DFT results

Task: estimate the r²SCAN+rVV10 result for H₆RuSn₂ in Fm3̄m.
Answer: V/N 10.7 A^3/atom